{"compound": "H-adsorbed Si(111) (θ = 7.8 H/nm², clean starting surface: 2×2 with adatoms and rest atoms)", "system": "in-plane supercell area: 1.53 nm2", "method": "r²SCAN+rVV10", "remark": "a rebuilt layer, which a real surface needn't reach; this method missed its lab check on level shifts", "highest occupied state of the slab relative to the vacuum level [eV]": -4.88, "E_LUMO − E_vac of the slab [eV]": -3.59}
{"compound": "amorphous SiO2 with 4.1 OH per nm²", "system": "reaction O-H* + Si2H6 → O-SiH2(SiH3)* + H2 (first ligand exchange), 1.45 nm² cell", "method": "r²SCAN+rVV10", "remark": "one patch of a glass that a learned potential made", "energy of the slab's highest occupied state with respect to vacuum prior to reaction [eV]": -8.14, "position of the initial slab's lowest empty electronic state relative to E_vac [eV]": -1.94, "surface-normal dipole of the simulation cell at the TS minus that of the surface before reaction (positive outwards) [e Å]": -0.07, "Hirshfeld charge on the reacting Si atom in the transition state [e]": 0.26}
{"compound": "amorphous Si3N4 with 4.3 NH2 and 4.3 NH per nm²", "system": "etch step (*N)3Si(NH2) + HF(g) + H2O(g) → (*N)2SiF(NH2) + *NH + H2O(g) (HF breaking the Si-N back bond, with H2O as the proton's relay), at the Si that starts bonded to N at 1.72, N at 1.75, N at 1.77 and N at 1.77 Å, whose 1.77 Å bond breaks, 1.16 nm² cell", "method": "r²SCAN+rVV10", "remark": "its edge-sharing tetrahedra may be unusually reactive; one patch of a glass that a learned potential made; one site of one small amorphous model; the surface is metastable, as it has a lower form", "vacuum-aligned highest occupied level of the product slab, free of gaseous products [eV]": -4.69, "position of the slab's lowest empty electronic level after the step and loss of any gaseous product (vacuum level set to zero) [eV]": -0.80, "change in perpendicular dipole moment per cell from the starting surface to the end of the step (positive towards the vacuum, any evolved gas removed) [e Å]": -0.14}